Calculated properties

At the PBE0-D3(BJ) level, the gas-phase reaction Ti(NMe2)4(SMe2) → Ti(NMe2)4 + Me2S (remark: a ligand is only loosely held) shows a Ti-S distance to the leaving ligand in the reactant of 4.396 Å, a total Wiberg-Mayer bond order to the leaving ligand of 0.00, a Bader charge on the leaving ligand in the reactant of 0.00 e and an electronic dissociation energy to unrelaxed fragments of 26 kJ/mol. At the PBE0-D3(BJ) level, the gas-phase reaction Ti(NMe2)3(SMe) → Ti(NMe2)3 + SMe shows a Ti-S distance to the leaving ligand in the reactant of 2.345 Å, a total Wiberg-Mayer bond order to the leaving ligand of 0.84, a relaxed force constant of the bond that breaks of 161 N/m, a Bader charge on the leaving ligand in the reactant of -0.60 e and an electronic dissociation energy to unrelaxed fragments of 363 kJ/mol.